First-principles data

- Fe₃Sn (Fm-3m): PBEsol lattice constant a 5.928 Å, calculated density 9.126 g/cm^3, average nearest-neighbor distance ⟨dNN⟩ 2.567 Å, shortest interatomic contact 2.567 Å